| compound | space group | case | experiment | theory | result |
|---|---|---|---|---|---|
| In2AlP2As | Cm, #8 | uniaxially strained by -1% along [010] | - | PBE0 | computed E_gap 2.4 eV |
| Ba4AlGa3Si4H4 | P3m1, #156 | - | - | MACE-MPA-0 (machine-learned potential) | bulk modulus B 49 GPa |
| InSe | Pnnm, #58 | lattice parameters set to InS values | unstrained InSe (γ, R3m): band gap 1.25 eV (single crystal, 298 K, PL peak energy, exfoliated multilayer flake about 20 nm thick, photoluminescence) | WC | computed E_gap 0.0 eV |
| HfZrTi2O8 | C2/m, #12 | - | - | LAK | computed lowest direct band-gap energy E_dir 2.678 eV |